Task: estimate the r2SCAN result for rhombohedral titanium tin carbide (No. 160).
Answer: calculated bandgap energy 0.0 eV

Q: What does PBEsol give for hexagonal YMnPb (No. 194)?
A: The calculated bandgap energy is 0.0 eV.

Q: What does rev-vdW-DF2 give for monoclinic Ta2AsP (No. 8)?
A: The calculated bandgap energy is 0.0 eV.

Task: estimate the DD-RSH-CAM+SOC result for LuMoO4Br (P-1) (+1.6% uniaxial strain along [001]).
Answer: calculated bandgap energy 4.4 eV

Q: What does HSEsol+SOC give for Sb3GaP4 (Pm)?
A: The calculated bandgap energy is 0.0 eV.

Q: What does HSE06 give for orthorhombic Ba6NaCd2In3 (No. 71) ((010) biaxial strain, ε = +2%)?
A: The calculated bandgap energy is 0.0 eV.

Q: What does PBEsol0 give for K4AuCl3 (Pm-3m)?
A: The calculated bandgap energy is 5.0 eV.

Task: estimate the HLE17 result for rhombohedral HGaO2 (No. 166) (at the lattice parameters of HAlO2).
Answer: calculated bandgap energy 5.5 eV
When HGaO2 (α, Pnma) is measured, the optical gap is 5.27 eV (direct allowed transition, sol-gel dip-coated film on quartz, UV-VIS absorption).

Q: What does r2SCAN give for rhombohedral Ba3Mg3Sb2AsH3 (No. 146)?
A: The calculated bandgap energy is 2.1 eV.

Task: estimate the LDA result for monoclinic Na2ScAsS4 (No. 10).
Answer: calculated bandgap energy 1.5 eV

Q: What does HSE06 give for BaScSiF (P4/nmm) (-1.5% biaxial strain in the (100) plane) (remark: doubtful: the k-points may have missed a band edge, or a crossing of bands)?
A: The calculated bandgap energy is 1.4 eV.

Task: estimate the HSE06 result for Cs2NaGaI4 (P2/m).
Answer: calculated bandgap energy 3.8 eV